Calculated properties

* Ir thermal ALD on Ir(100) with Ir(C2H4)2(acac) as precursor and HCOOH as co-reactant, doses: 10 Pa for 2 s then 100 Pa for 10 s, with 5 s purges, acac: acetylacetonate: a mean-field microkinetic model on r2SCAN+rVV10//rev-vdW-DF2 (worse than guessing on published processes) (remark: this model missed its lab check; the precursor already loosens a ligand as it lands; the model has no sink for the precursor's carbon, so any that stays limits growth; self-limited growth, with solid C favoured) net Ir growth per cycle (300 °C) 0.26 atoms/nm², net Ir growth per cycle (400 °C) 0.53 atoms/nm²